Simulation summary

W (110), bare, reaction AlCl3 → AlCl3* (between the inhibitors) at a full inhibitor layer of butanethiol (bound by BuSH → C4H9S* + ½ H2; 6.1 per nm²), less one molecule per cell,, 1.48 nm² cell
functional: optB88-vdW//r²SCAN+rVV10
remark: not checked against measurements; the inhibitors move aside, over an unknown barrier; the reference layer relaxed to a lower form; the top may be a constrained point on the way into the layer
apparent barrier (transition state vs. separated reactants): 0.24 eV
activation barrier from the adsorbed state: 0.81 eV

ruthenium (0001) surface with an ordered (2×2) oxygen adlayer in hcp hollows at 1/4 monolayer coverage, MoO2Cl2 adsorbed on a full inhibitor layer of aniline (bound by aniline → C6H6N* + ½ H2; 4.0 per nm²), 1.76 nm² cell
functional: r²SCAN+rVV10
remark: not checked against measurements
molecular ΔE$_{ads}$ (negative for binding): -0.73 eV